First-principles data

In4Al2P5Sb (Cm), on the lattice of In4Al2As5Sb
functional: r2SCAN
average nearest-neighbor distance ⟨dNN⟩: 2.555 Å
P-site bond length averaged over the 4 nearest neighbours: 2.591 Å

hexagonal Mg6GaSb (P-6m2, No. 187), same cell size and shape as In6GaSb
functional: PBE
average nearest-neighbor distance ⟨dNN⟩: 3.295 Å
Mg-site bond length averaged over the 12 nearest neighbours: 3.367 Å

tetragonal VNbMo2O10 (P4mm, No. 99), shear strain of +1.2% between the [001] and [100] directions
functional: PBE
average nearest-neighbor distance ⟨dNN⟩: 1.762 Å
shortest Mo–neighbor distance in the first coordination shell: 1.783 Å
longest Mo–X distance (X = first-shell neighbor): 1.801 Å

monoclinic In4TeSeS2 (Pm, No. 6), under biaxial strain of -2.25% in the (001) plane, other dimensions fixed
functional: PBEsol
average nearest-neighbor distance ⟨dNN⟩: 2.597 Å
shortest Te–neighbor distance in the first coordination shell: 2.809 Å
longest Te–X distance (X = first-shell neighbor): 2.879 Å

MoSe2, sheet
functional: PBE
average nearest-neighbor distance ⟨dNN⟩: 2.543 Å
height difference Δz between the highest and lowest atoms: 3.342 Å
lattice parameter a: 3.321 Å
Se-site bond length averaged over the 3 nearest neighbours: 2.543 Å

tetragonal HfZr2SnO8 (P-4m2, No. 115), same cell size and shape as HfZr2TiO8
functional: PBEsol
average nearest-neighbor distance ⟨dNN⟩: 2.045 Å
Sn-site bond length averaged over the 4 nearest neighbours: 2.046 Å

trigonal GaAl2N3 (P3m1, No. 156), under biaxial strain of -3% in the (0001) plane, other dimensions fixed
functional: PBE
average nearest-neighbor distance ⟨dNN⟩: 1.880 Å
shortest Ga–neighbor distance in the first coordination shell: 1.901 Å
longest Ga–X distance (X = first-shell neighbor): 1.956 Å

tetragonal KLaZrTiO6 (I-4, No. 82), under biaxial strain of +3% in the (001) plane, other dimensions fixed
functional: r2SCAN
average nearest-neighbor distance ⟨dNN⟩: 2.143 Å
shortest O–neighbor distance in the first coordination shell: 1.976 Å
longest O–X distance (X = first-shell neighbor): 2.142 Å

trigonal Ag2CeAs2 (P-3m1, No. 164), under biaxial strain of -1.5% in the (10-10) plane, other dimensions fixed
functional: PBE
average nearest-neighbor distance ⟨dNN⟩: 2.716 Å
shortest As–neighbor distance in the first coordination shell: 2.666 Å
longest As–X distance (X = first-shell neighbor): 2.933 Å

IrAg (Cmmm), on the lattice of IrCu
functional: r2SCAN
average nearest-neighbor distance ⟨dNN⟩: 2.573 Å
Ag-site bond length averaged over the 10 nearest neighbours: 2.623 Å

InScN2 (R3m), on the lattice of InGaN2
functional: PBEsol
average nearest-neighbor distance ⟨dNN⟩: 2.039 Å
Sc-site bond length averaged over the 4 nearest neighbours: 2.029 Å

monoclinic ordered Sn0.375Ge0.625 (Cm, No. 8), shear strain of +6.75% between the [010] and [100] directions
functional: r2SCAN
average nearest-neighbor distance ⟨dNN⟩: 2.553 Å
shortest Sn–neighbor distance in the first coordination shell: 2.598 Å
longest Sn–X distance (X = first-shell neighbor): 2.741 Å

tetragonal HfH2 (I4/mmm, No. 139), same cell size and shape as TiH2
functional: PBEsol
average nearest-neighbor distance ⟨dNN⟩: 1.895 Å
Hf-site bond length averaged over the 8 nearest neighbours: 1.895 Å

orthorhombic ordered Ga0.75Al0.25As (Pmm2, No. 25), +3% [100] uniaxial strain, lateral dimensions fixed
functional: PBEsol
average nearest-neighbor distance ⟨dNN⟩: 2.466 Å
shortest As–neighbor distance in the first coordination shell: 2.464 Å
longest As–X distance (X = first-shell neighbor): 2.491 Å

orthorhombic TaNbAsP (Imm2, No. 44), under biaxial strain of +2.4% in the (001) plane, other dimensions fixed
functional: PBE
average nearest-neighbor distance ⟨dNN⟩: 2.603 Å
shortest Ta–neighbor distance in the first coordination shell: 2.564 Å
longest Ta–X distance (X = first-shell neighbor): 2.664 Å

monoclinic ordered Si0.5Ge2.5N4 (Pm, No. 6), shear strain of +1.5% between the [010] and [001] directions
functional: PBEsol
average nearest-neighbor distance ⟨dNN⟩: 1.806 Å
shortest N–neighbor distance in the first coordination shell: 1.739 Å
longest N–X distance (X = first-shell neighbor): 1.872 Å